{"compound": "gas-phase reaction TaH3 → TaH2 + H", "method": "a collision-limit estimate on ωB97M-V//PBE0-D3(BJ)", "remark": "not checked against measurements; spin-orbit coupling is treated only roughly", "common logarithm of an upper bound on the high-pressure-limit rate constant in s⁻¹ at 200 °C": -18.2, "common logarithm of an upper bound on the high-pressure-limit rate constant in s⁻¹ at 300 °C": -12.2, "common logarithm of an upper bound on the high-pressure-limit rate constant in s⁻¹ at 400 °C": -8.0}
{"compound": "gas-phase reaction [AlH2(vinyl)]2 → 2 AlH2(vinyl)", "method": "a collision-limit estimate on ωB97M(2)//PBE0-D3(BJ)", "remark": "not checked against measurements", "common logarithm of an upper bound on the high-pressure-limit rate constant in s⁻¹ at 200 °C": 4.7, "common logarithm of an upper bound on the high-pressure-limit rate constant in s⁻¹ at 300 °C": 7.3, "common logarithm of an upper bound on the high-pressure-limit rate constant in s⁻¹ at 400 °C": 9.1}
{"compound": "gas-phase reaction AlMe(NMe2)2 → Al(NMe2)2 + Me", "method": "a collision-limit estimate on r2SCAN-D4//PBE0-D3(BJ)", "remark": "not checked against measurements", "common logarithm of an upper bound on the high-pressure-limit rate constant in s⁻¹ at 200 °C": -17.8, "common logarithm of an upper bound on the high-pressure-limit rate constant in s⁻¹ at 300 °C": -11.6, "common logarithm of an upper bound on the high-pressure-limit rate constant in s⁻¹ at 400 °C": -7.2}
{"compound": "gas-phase reaction Ti(C5Me5)(OMe)3 → Ti(OMe)3 + C5Me5", "method": "a collision-limit estimate on ωB97M-V//PBE0-D3(BJ)", "remark": "not checked against measurements; unsure, as CCSD(T) disagrees", "common logarithm of an upper bound on the high-pressure-limit rate constant in s⁻¹ at 200 °C": -7.2, "common logarithm of an upper bound on the high-pressure-limit rate constant in s⁻¹ at 300 °C": -1.9, "common logarithm of an upper bound on the high-pressure-limit rate constant in s⁻¹ at 400 °C": 1.8}
{"compound": "the gas-phase reaction Ti(NMe2)3(OEt) → Ti(NMe2)2(OEt) + NMe2", "method": "a collision-limit estimate on ωB97M-V//PBE0-D3(BJ)", "remark": "not checked against measurements; unsure, as CCSD(T) disagrees", "common logarithm of an upper bound on the high-pressure-limit rate constant in s⁻¹ at 200 °C": -13.6, "common logarithm of an upper bound on the high-pressure-limit rate constant in s⁻¹ at 300 °C": -7.7, "common logarithm of an upper bound on the high-pressure-limit rate constant in s⁻¹ at 400 °C": -3.6}
{"compound": "gas-phase reaction TaCl4I → TaCl3I + Cl", "method": "a collision-limit estimate on CCSD(T)//PBE0-D3(BJ)", "remark": "not checked against measurements", "common logarithm of an upper bound on the high-pressure-limit rate constant in s⁻¹ at 200 °C": -20.1, "common logarithm of an upper bound on the high-pressure-limit rate constant in s⁻¹ at 300 °C": -13.6, "common logarithm of an upper bound on the high-pressure-limit rate constant in s⁻¹ at 400 °C": -9.0}
{"compound": "the gas-phase reaction Li(dmae) → Li + dmae", "system": "dmae: 2-dimethylaminoethoxo", "method": "a collision-limit estimate on r2SCAN-D4//PBE0-D3(BJ)", "remark": "not checked against measurements", "common logarithm of an upper bound on the high-pressure-limit rate constant in s⁻¹ at 200 °C": -23.5, "common logarithm of an upper bound on the high-pressure-limit rate constant in s⁻¹ at 300 °C": -16.5, "common logarithm of an upper bound on the high-pressure-limit rate constant in s⁻¹ at 400 °C": -11.5}
{"compound": "gas-phase reaction AlMe2(CF3) → AlMe2 + CF3", "method": "a collision-limit estimate on PBE0-D3(BJ)", "remark": "not checked against measurements", "common logarithm of an upper bound on the high-pressure-limit rate constant in s⁻¹ at 200 °C": -17.4, "common logarithm of an upper bound on the high-pressure-limit rate constant in s⁻¹ at 300 °C": -11.2, "common logarithm of an upper bound on the high-pressure-limit rate constant in s⁻¹ at 400 °C": -6.9}
{"compound": "gas-phase reaction BiMe2(SMe) → BiMe2 + SMe", "method": "a collision-limit estimate on CCSD(T)//PBE0-D3(BJ)", "remark": "not checked against measurements", "common logarithm of an upper bound on the high-pressure-limit rate constant in s⁻¹ at 200 °C": -6.2, "common logarithm of an upper bound on the high-pressure-limit rate constant in s⁻¹ at 300 °C": -1.9, "common logarithm of an upper bound on the high-pressure-limit rate constant in s⁻¹ at 400 °C": 1.1}
{"compound": "gas-phase reaction Al(vinyl)3 → Al(vinyl)2 + vinyl", "method": "a collision-limit estimate on ωB97M(2)//PBE0-D3(BJ)", "remark": "not checked against measurements", "common logarithm of an upper bound on the high-pressure-limit rate constant in s⁻¹ at 200 °C": -23.8, "common logarithm of an upper bound on the high-pressure-limit rate constant in s⁻¹ at 300 °C": -16.3, "common logarithm of an upper bound on the high-pressure-limit rate constant in s⁻¹ at 400 °C": -11.0}
{"compound": "gas-phase reaction Ga(triaz)3 → Ga(triaz)2 + triaz", "system": "triaz: 1,3-diisopropyltriazenido", "method": "a collision-limit estimate on ωB97M-V//PBE0-D3(BJ)", "remark": "not checked against measurements", "common logarithm of an upper bound on the high-pressure-limit rate constant in s⁻¹ at 200 °C": -18.0, "common logarithm of an upper bound on the high-pressure-limit rate constant in s⁻¹ at 300 °C": -11.0, "common logarithm of an upper bound on the high-pressure-limit rate constant in s⁻¹ at 400 °C": -6.0}
{"compound": "gas-phase reaction SbMe2(NEt2) → SbMe2 + NEt2", "method": "a collision-limit estimate on ωB97M-V//PBE0-D3(BJ)", "remark": "not checked against measurements", "common logarithm of an upper bound on the high-pressure-limit rate constant in s⁻¹ at 200 °C": -4.1, "common logarithm of an upper bound on the high-pressure-limit rate constant in s⁻¹ at 300 °C": 0.0, "common logarithm of an upper bound on the high-pressure-limit rate constant in s⁻¹ at 400 °C": 2.8}
{"compound": "gas-phase reaction NbCl4(OMe) → NbCl4 + OMe", "method": "a collision-limit estimate on CCSD(T)//PBE0-D3(BJ)", "remark": "not checked against measurements", "common logarithm of an upper bound on the high-pressure-limit rate constant in s⁻¹ at 200 °C": -17.4, "common logarithm of an upper bound on the high-pressure-limit rate constant in s⁻¹ at 300 °C": -11.1, "common logarithm of an upper bound on the high-pressure-limit rate constant in s⁻¹ at 400 °C": -6.7}
{"compound": "the gas-phase reaction VO(OtBu)3 → VO(OtBu)2 + OtBu", "method": "a collision-limit estimate on PBE0-D3(BJ)", "remark": "not checked against measurements", "common logarithm of an upper bound on the high-pressure-limit rate constant in s⁻¹ at 200 °C": -16.4, "common logarithm of an upper bound on the high-pressure-limit rate constant in s⁻¹ at 300 °C": -9.6, "common logarithm of an upper bound on the high-pressure-limit rate constant in s⁻¹ at 400 °C": -4.9}
{"compound": "gas-phase reaction RhCp(C2H4)2 → RhCp(C2H4) + C2H4", "method": "a collision-limit estimate on ωB97M(2)//PBE0-D3(BJ)", "remark": "not checked against measurements", "common logarithm of an upper bound on the high-pressure-limit rate constant in s⁻¹ at 200 °C": -1.8, "common logarithm of an upper bound on the high-pressure-limit rate constant in s⁻¹ at 300 °C": 1.7, "common logarithm of an upper bound on the high-pressure-limit rate constant in s⁻¹ at 400 °C": 4.1}
{"compound": "the gas-phase reaction Hf(iPr)(NMe2)3 → Hf(NMe2)3 + iPr", "method": "a collision-limit estimate on PBE0-D3(BJ)", "remark": "not checked against measurements", "common logarithm of an upper bound on the high-pressure-limit rate constant in s⁻¹ at 200 °C": -10.6, "common logarithm of an upper bound on the high-pressure-limit rate constant in s⁻¹ at 300 °C": -5.3, "common logarithm of an upper bound on the high-pressure-limit rate constant in s⁻¹ at 400 °C": -1.6}
{"compound": "the gas-phase reaction Ba(OMe)2 → Ba(OMe) + OMe", "method": "a collision-limit estimate on r2SCAN-D4//PBE0-D3(BJ)", "remark": "not checked against measurements", "common logarithm of an upper bound on the high-pressure-limit rate constant in s⁻¹ at 200 °C": -24.6, "common logarithm of an upper bound on the high-pressure-limit rate constant in s⁻¹ at 300 °C": -17.4, "common logarithm of an upper bound on the high-pressure-limit rate constant in s⁻¹ at 400 °C": -12.4}
{"compound": "gas-phase reaction AlCl2(NHMe) → AlCl2 + NHMe", "method": "a collision-limit estimate on CCSD(T)//PBE0-D3(BJ)", "remark": "not checked against measurements", "common logarithm of an upper bound on the high-pressure-limit rate constant in s⁻¹ at 200 °C": -27.2, "common logarithm of an upper bound on the high-pressure-limit rate constant in s⁻¹ at 300 °C": -19.2, "common logarithm of an upper bound on the high-pressure-limit rate constant in s⁻¹ at 400 °C": -13.6}
{"compound": "gas-phase reaction PbBr → Pb + Br", "method": "a collision-limit estimate on ωB97M-V//PBE0-D3(BJ)", "remark": "not checked against measurements; spin-orbit coupling is treated only roughly", "common logarithm of an upper bound on the high-pressure-limit rate constant in s⁻¹ at 200 °C": -14.2, "common logarithm of an upper bound on the high-pressure-limit rate constant in s⁻¹ at 300 °C": -9.3, "common logarithm of an upper bound on the high-pressure-limit rate constant in s⁻¹ at 400 °C": -5.9}
{"compound": "gas-phase reaction SnMe3(SH) → SnMe3 + SH", "method": "a collision-limit estimate on ωB97M(2)//PBE0-D3(BJ)", "remark": "not checked against measurements", "common logarithm of an upper bound on the high-pressure-limit rate constant in s⁻¹ at 200 °C": -19.0, "common logarithm of an upper bound on the high-pressure-limit rate constant in s⁻¹ at 300 °C": -12.7, "common logarithm of an upper bound on the high-pressure-limit rate constant in s⁻¹ at 400 °C": -8.2}
{"compound": "the gas-phase reaction Sb(NEt2)3 → Sb(NEt2)2 + NEt2", "method": "a collision-limit estimate on PBE0-D3(BJ)", "remark": "not checked against measurements", "common logarithm of an upper bound on the high-pressure-limit rate constant in s⁻¹ at 200 °C": -2.6, "common logarithm of an upper bound on the high-pressure-limit rate constant in s⁻¹ at 300 °C": 1.5, "common logarithm of an upper bound on the high-pressure-limit rate constant in s⁻¹ at 400 °C": 4.4}
{"compound": "the gas-phase reaction Mo(CO)5(CNMe) → Mo(CO)5 + CNMe", "system": "CNMe: methyl isocyanide", "method": "a collision-limit estimate on ωB97M(2)//PBE0-D3(BJ)", "remark": "not checked against measurements", "common logarithm of an upper bound on the high-pressure-limit rate constant in s⁻¹ at 200 °C": -2.4, "common logarithm of an upper bound on the high-pressure-limit rate constant in s⁻¹ at 300 °C": 1.2, "common logarithm of an upper bound on the high-pressure-limit rate constant in s⁻¹ at 400 °C": 3.8}
{"compound": "the gas-phase reaction BCl3(NH3) → BCl3 + NH3", "method": "a collision-limit estimate on PBE0-D3(BJ)", "remark": "not checked against measurements", "common logarithm of an upper bound on the high-pressure-limit rate constant in s⁻¹ at 200 °C": 6.3, "common logarithm of an upper bound on the high-pressure-limit rate constant in s⁻¹ at 300 °C": 8.3, "common logarithm of an upper bound on the high-pressure-limit rate constant in s⁻¹ at 400 °C": 9.6}
{"compound": "gas-phase reaction [CdCl2]2 → 2 CdCl2", "method": "a collision-limit estimate on ωB97M(2)//PBE0-D3(BJ)", "remark": "not checked against measurements", "common logarithm of an upper bound on the high-pressure-limit rate constant in s⁻¹ at 200 °C": 6.0, "common logarithm of an upper bound on the high-pressure-limit rate constant in s⁻¹ at 300 °C": 7.8, "common logarithm of an upper bound on the high-pressure-limit rate constant in s⁻¹ at 400 °C": 9.1}